Simulation summary

1. GeHf<sub>3</sub>O<sub>8</sub> [No. 2]: r²SCAN K<sub>0</sub> 195 GPa
2. Ti6Rh3Pd4GeAs6 [R3]: r²SCAN ΔE<sub>f</sub> -0.80 eV/atom
3. BGe<sub>7</sub>HfIn<sub>7</sub>O<sub>28</sub> [No. 1], (-111) surface: r²SCAN surface energy 1.07 J/m²
4. Li<sub>3</sub>NaO<sub>4</sub>Rb<sub>4</sub> [No. 8]: QSGW computed band gap E<sub>g</sub> 6.43 eV
5. magnesium indium telluride (MgIn<sub>2</sub>Te<sub>4</sub>) [No. 111]: a learned potential, on slabs that it relaxed and DFT didn't Wulff-averaged surface energy from slabs optimized by a machine learning interatomic potential without DFT relaxation 0.50 J/m², Wulff area fraction of the main facet family from slabs relaxed with a machine-learning potential but not with DFT 25 %, equilibrium crystal shape (ECS) flatness (slabs relaxed by ML potential, not DFT) 1.38, equilibrium crystal shape (ECS) elongation from MLFF-relaxed slabs without DFT relaxation 1, Wulff particle sphericity Ψ (surface slabs relaxed by a machine-learning force field, not DFT) 0.93
6. Be<sub>2</sub>MgTe<sub>5</sub>Zn<sub>2</sub> [No. 115], H interstitial defect: the study of a defect (r2SCAN, against HSE06's band edges) defect formation enthalpy at mid-gap E<sub>F</sub> under the growth conditions most favourable to the defect 1.56 eV
7. InHf3N2 [P63/mmc], (10-10) surface: r²SCAN E<sub>vac</sub> − E<sub>F</sub> 3.42 eV
8. Al<sub>3</sub>IrS<sub>6</sub> [No. 9]: r2SCAN+rVV10 computed minimum direct band gap 1.80 eV
9. BaBiLaO<sub>6</sub>Zn [No. 7]: r²SCAN magnetization M 0.00 μ_B/atom
10. BiCs<sub>3</sub>O [No. 8]: r2SCAN+rVV10 crystal density 5.19 g/cm^3, formation energy with respect to competing phases 25 meV/atom, E<sub>coh</sub> per atom 2.53 eV/atom
11. AlGa<sub>2</sub>P<sub>3</sub> [No. 9], (101) surface: r²SCAN surface energy 0.96 J/m²
12. N<sub>2</sub>SeZr<sub>2</sub> [No. 194]: HSE06 average volume per atom 15.1 Å^3/atom
13. B<sub>4</sub>Cd<sub>2</sub>Ti<sub>3</sub> [No. 164]: PBEsol crystal density 6.35 g/cm^3, formation energy with respect to competing phases 5 meV/atom, total DOS at the Fermi energy 0.24 per eV per atom
14. LaMg<sub>8</sub> [No. 139], (211) surface: r²SCAN surface energy 0.82 J/m²
15. HfN<sub>4</sub>NaTi<sub>2</sub> [No. 160]: r²SCAN crystal density 6.64 g/cm^3, formation energy with respect to competing phases 66 meV/atom, E<sub>coh</sub> per atom 6.10 eV/atom, total DOS at the Fermi energy 0.30 per eV per atom
16. I<sub>6</sub>PdRb<sub>8</sub> [No. 221]: r2SCAN+rVV10 magnetization M 0.00 μ_B/atom
17. Ni<sub>4</sub>O<sub>8</sub>Sr [No. 166]: r2SCAN+U average volume per atom 12.8 Å^3/atom
18. CaFNaO<sub>4</sub>SiSr [No. 14], (100) surface: r²SCAN valence band maximum below the vacuum level 5.37 eV
19. Al<sub>2</sub>GaNb [No. 139]: r²SCAN average volume per atom 15.8 Å^3/atom
20. As<sub>2</sub>Ca<sub>6</sub>Ga<sub>2</sub>Se<sub>5</sub> [No. 166], light: sun, lifetime: 1, gap: G0W0, bands: semilocal: G₀W₀@r2SCAN, with r2SCAN's spin-orbit correction computed energy gap of the cell's light-absorbing material 1.32 eV
21. LaBO3 [C2/c]: r²SCAN K<sub>0</sub> 148 GPa
22. copper germanate (CuGeO<sub>3</sub>) [No. 137]: r2SCAN+U+rVV10 crystal density 5.45 g/cm^3, formation energy with respect to competing phases 67 meV/atom; vs measured: CuGeO3 (Pmma): density 5.11 g/cm³
23. AsB<sub>4</sub>P<sub>3</sub> [No. 31]: r²SCAN average volume per atom 12.1 Å^3/atom
24. HfO<sub>4</sub>Sn [No. 47]: r²SCAN magnetization M 0.00 μ_B/atom